First-principles data

compound; symmetry; theory; result
Ga2Rh3Cr; No. 164; r²SCAN; "field gradient Vzz (Cr) 0.48 ×10²¹ V/m²; field gradient's asymmetry (Cr) 0.44; quadrupole coupling size (Cr) 1.76 MHz; highest NQR line (Cr) 0.906 MHz; field gradient Vzz (Ga) 0.61 ×10²¹ V/m²; field gradient's asymmetry (Ga) 0.64"
Tl2ZrP2O8; No. 147; r²SCAN; "field gradient Vzz (P) -2.32 ×10²¹ V/m²; field gradient's asymmetry (P) 0.00"
AgLuOTe; No. 129; r²SCAN; "field gradient Vzz (O) -0.24 ×10²¹ V/m²; field gradient's asymmetry (O) 0.00; quadrupole coupling size (O) 0.150 MHz; highest NQR line (O) 0.045 MHz; field gradient Vzz (Te) 28.8 ×10²¹ V/m²; field gradient's asymmetry (Te) 0.00"
L12 ZnCu3; -; r²SCAN; "field gradient Vzz (Cu) -1.91 ×10²¹ V/m²; field gradient's asymmetry (Cu) 0.00; quadrupole coupling size (Cu) 10.2 MHz; highest NQR line (Cu) 5.09 MHz; field gradient Vzz (Zn) 0.00 ×10²¹ V/m²"
Tl5NpO6; C2/m; r²SCAN; "field gradient Vzz (Np) -25.8 ×10²¹ V/m²; field gradient's asymmetry (Np) 0.13"
In2MgLa9; No. 123; r²SCAN; "field gradient Vzz (Mg) 0.09 ×10²¹ V/m²; field gradient's asymmetry (Mg) 0.00; quadrupole coupling size (Mg) 0.431 MHz; highest NQR line (Mg) 0.129 MHz; field gradient Vzz (In) -0.04 ×10²¹ V/m²"
bismuth magnesium titanate; No. 1; r²SCAN; "field gradient Vzz (Mg) 0.71 ×10²¹ V/m²; field gradient's asymmetry (Mg) 0.81; quadrupole coupling size (Mg) 3.42 MHz; highest NQR line (Mg) 0.932 MHz; field gradient Vzz (Ti) 3.13 ×10²¹ V/m²; field gradient's asymmetry (Ti) 0.26"
SnInTa4C2; No. 187; r²SCAN; "field gradient Vzz (In) -20.0 ×10²¹ V/m²; field gradient's asymmetry (In) 0.00; quadrupole coupling size (In) 373 MHz; highest NQR line (In) 62.1 MHz; field gradient Vzz (Sn) -22.0 ×10²¹ V/m²; field gradient's asymmetry (Sn) 0.00"
Al8ZrC7; No. 166; r²SCAN; "field gradient Vzz (Zr) 0.67 ×10²¹ V/m²; field gradient's asymmetry (Zr) 0.00; quadrupole coupling size (Zr) 2.83 MHz; highest NQR line (Zr) 0.850 MHz"
Tl2SrSe2O8; No. 166; r²SCAN; "field gradient Vzz (Se) 0.095 ×10²¹ V/m²; field gradient's asymmetry (Se) 0.00"
MgCs4Cl6; No. 167; r2SCAN+rVV10; "field gradient Vzz (Mg) -0.01 ×10²¹ V/m²; field gradient's asymmetry (Mg) 0.00; quadrupole coupling size (Mg) 0.047 MHz; highest NQR line (Mg) 0.014 MHz; field gradient Vzz (Cl) 4.63 ×10²¹ V/m²; field gradient's asymmetry (Cl) 0.19"
BiCuY4; No. 11; r²SCAN; "field gradient Vzz (Cu) 4.90 ×10²¹ V/m²; field gradient's asymmetry (Cu) 0.54; quadrupole coupling size (Cu) 26.1 MHz; highest NQR line (Cu) 13.6 MHz; field gradient Vzz (Bi) -22.2 ×10²¹ V/m²; field gradient's asymmetry (Bi) 0.25"